Simulation summary

Compound  Space group  Case  Method  Remark  Result
gas-phase reaction Ga(SiH3)Cl2 → Ga(SiH3)Cl + Cl  -  -  a collision-limit estimate on ωB97M(2)//PBE0-D3(BJ)  not checked against measurements  upper-limit estimate of log10(k∞ / s⁻¹) at T = 200 °C -29.0; upper-limit estimate of log10(k∞ / s⁻¹) at T = 300 °C -20.9; upper-limit estimate of log10(k∞ / s⁻¹) at T = 400 °C -15.3
hydroxylated monoclinic HfO2(-111) surface (2.3 terminal OH/nm², 2.3 bridging OH/nm²)  -  Ga atom (in GaHO; bonded to O, and to 3 O of the surface) of the adsorbed product of the step O-H* + O-Ga(OH)2* → (O)2Ga(OH)* + H2O (earlier: GaMe3 binds at O-H and loses Me as CH4, then H2O replaces the grafted group's Me with OH, releasing CH4 (twice)), coverage 0.76 × 10¹⁴ cm⁻²  r²SCAN ΔSCF on r²SCAN+rVV10 geometries  not checked against measurements; the product may have lower forms  Ga 2p3/2 core-level shift (CLS) from gallium coordinated to 3 C in an isolated GaMe3 molecule -0.23 eV; initial-state Ga 2p3/2 binding energy shift vs. Ga bonded to 3 C in gas-phase GaMe3 0.69 eV; gallium 2p3/2 core-level shift, final-state component, relative to Ga bonded to 3 C in gaseous trimethylgallium (TMGa) -0.92 eV
β-Si3N4(10-10) surface terminated with 4.5 NH2 and 4.5 NH per nm²  -  gain peak (mostly the symmetric C-H stretch of CH3 bonded to Si) in the infrared difference spectrum (after less before, reacting groups only, field normal to the surface, 20 cm-1 line width) of the step N-H* + SiMe3(NMe2) → N-SiMe3* + HNMe2, slab model with a cell area of 1.3 nm²  r²SCAN+rVV10  not checked against measurements; the product may have lower forms  height-matched single-line IR intensity gained per simulation cell 6.1 km/mol
Ti2AlC  #194  single additional Sb atom, on an Al site, having kicked out the Al atom  r2SCAN  -  local magnetic moment on Sb 0 μB; relaxation volume ΔV_rel 14.1 Å^3; shortest Sb-Ti interatomic distance 2.88 Å; shortest Sb-Al interatomic distance 3.14 Å
rhombohedral BaTiO3  -  copper-on-titanium substitution (Cu_Ti)  r2SCAN  this charge state isn't settled  nearest-neighbour Cu–O distance, charge state +1 1.92 Å; Cu off-site displacement, q = +1 0.13 Å
α-cristobalite SiO2(101) with 4.9 single silanols per nm²  -  reaction O-Co(iPr-amd)* + HCOOH → O-Co(O2CH)* + HiPr-amd (co-reactant's ligand exchange; following O-H* + Co(iPr-amd)2 → O-Co(iPr-amd)* + HiPr-amd; the grafted Co is bonded to one O and one OH of the surface; iPr-amd = N,N'-diisopropylacetamidinato), 1.63 nm² cell  ωB97M-V//r²SCAN+rVV10  r2SCAN+rVV10 missed its lab check on barriers; a lower path may exist; the reference surface isn't in its lowest form; the reference surface relaxed to a lower form  Ea (relative to the adsorbed state) 0.10 eV; transition-state energy relative to the separated reactants -0.53 eV; reverse activation barrier measured from the adsorbed final state 0.88 eV; Ea,overall incl. desorption (largest energy increase from any state to a later one) 1.67 eV
wurtzite ZnO  P63mc  In on Zn's site next to a vacancy of O, net spin 1 μB at charge +2 and 0 μB at charge +1  HISS  one charge is never the lowest (negative U); the pair isn't bound at some charges; such barriers missed their lab check, and real ones can be far lower  classical electron capture barrier at charge +2 from the configuration coordinate diagram 0.51 eV; electron capture barrier from Marcus theory (initial charge state +2) 0.40 eV; classical hole capture barrier at charge +1 from the configuration coordinate diagram 0.00 eV; Marcus barrier for valence-band hole capture by the +1 charge state 0.00 eV
zinc-blende GaAs  F-43m  O on As's site next to Sn on Ga's site, charge 0  r2SCAN  such values missed their lab check, which had only other elements; one k-point can split like atoms by about 0.3 eV  mean initial-state Ga 2p binding energy shift of 3 atoms at 2.5 Å from the defect centre, relative to the pristine crystal 0.51 eV; mean initial-state Ga 2p binding energy shift of 3 atoms at 5.7 Å from the defect centre, relative to the pristine crystal -0.10 eV
rutile (TiO2)  -  molybdenum interstitial defect (Mo_i)  r2SCAN  the guest may have taken a host atom's site  molybdenum Bader net charge at a total defect charge of +4 2.50 e
a single Ir adatom on Re(0001)  -  -  RPBE  the same calculation in r2SCAN+rVV10 missed its lab check on metal adatoms  ΔE_ads from the free atom (negative = exothermic) -6.064 eV
a 4-atom Sn cluster on bare TaC(100)  -  lowest form found, unreacted with the surface  PBEsol  the same calculation in r2SCAN+rVV10 missed its lab check  Eb = [n E_adatom/slab − E_cluster/slab − (n − 1) E_slab]/n 0.07 eV; adatom detachment energy (one atom, final state an isolated adatom) 0.06 eV; splitting energy into 2-atom + 2-atom adsorbed clusters -0.03 eV
PF2(ads) → PF(ads) + F(ads) on RuAl(110) with mixed Al/Ru termination  -  -  rev-vdW-DF2  -  P-F separation at the saddle point for the dissociating bond 1.90 Å; ν‡ (magnitude of the imaginary frequency, fixed slab) 86 cm-1; q_Bader(ads) at the TS -0.68 e; ΔE_ZPE‡ for the forward reaction -0.03 eV